{"compound": "pre-reaction complex for Mo(CO)5 + Si(OH)(OSiH3)3 → MoH(OSi(OSiH3)3)(CO)5 in the gas phase", "system": "singlet; second reactant: a molecular model of a lone silanol; surface modeled: silica", "method": "PW6B95-D3(BJ)//ωB97X-D3(BJ)", "remark": "not checked against measurements", "enthalpy at 298 K relative to the separated reactants [kJ/mol]": -96.7}
{"compound": "amorphous Al2O3 surface bearing 7.2 OH groups per nm²", "system": "reaction [CH3O3S]* + Mo(CO)6 → [CH3O3S]Mo(CO)5* + CO at a full inhibitor layer of methanesulfonic acid (bound by MeSO3H + OH* → CH3SO3* + H2O; 3.6 per nm²), less one molecule per cell,, 1.11 nm² periodic slab, gas held at 10 Pa", "method": "transition-state theory on optB88-vdW//r²SCAN+rVV10", "remark": "not checked against measurements; one patch of a glass that a learned potential made; the slab has a lower form; with estimated vibrations", "Arrhenius activation energy of the reaction from the adsorbed state (250 °C) [eV]": 1.41, "log10 of the rate constant of the reaction from the adsorbed state in s⁻¹ (250 °C)": -0.7, "log10 of the reverse rate constant in s⁻¹ (250 °C)": 8.1, "log10 of the reaction probability per collision (250 °C)": -10.1}
{"compound": "Mo deposition on an Mo(110) substrate by thermal ALD with sequential exposures to Mo(C6H6)(CO)3 and then H2", "system": "doses: 10 Pa for 2 s then 100 Pa for 10 s, with 5 s purges", "method": "a mean-field microkinetic model on optB88-vdW//rev-vdW-DF2 (worse than guessing on published processes)", "remark": "this model missed its lab check; the model has no sink for the precursor's carbon, so any that stays limits growth; self-limited growth, with solid C favoured; the precursor alone deposits more if its residues can form a compound; growth that counts as self-limited may still rise with the dose", "net Mo growth per cycle (400 °C) [atoms/nm²]": 3.6}
{"compound": "amorphous Si3N4 with 4.3 NH2 and 4.3 NH per nm²", "system": "surface N atom (bonded to 3 Si, and to Hf of the adsorbate; 1.5 Å below the adsorbate-free surface's top heavy atom) beside intact adsorbed HfF4, coverage 0.86 per nm²", "method": "r²SCAN+rVV10", "remark": "one small patch, and a learned potential made the glass; the surface is metastable, as it has a lower form", "shortest bond length N-Si [Å]": 1.77, "longest bond length N-Si [Å]": 1.83, "bond length N-Hf (to the adsorbate) [Å]": 2.45}